{"compound": "YAl3N4", "space_group": "Cm", "system": "Ba_Y, atomically ordered alloy", "method": "r²SCAN with HSE06 band edges", "remark": "this method missed its lab check on levels", "zero-phonon line for electron capture in charge state 0 [eV]": 2.15, "reorganisation energy λ for electron capture by a centre of charge 0 [eV]": 0.62, "avg. phonon energy (e⁻ capture at q = 0) [meV]": 57, "S (Huang–Rhys, lower bound) for e⁻ capture at q = 0": 10.9, "classical electron capture barrier for charge state 0 [eV]": 0.93, "300 K emission peak width (FWHM) for capture of a CBM electron by the 0 charge state [eV]": 0.50}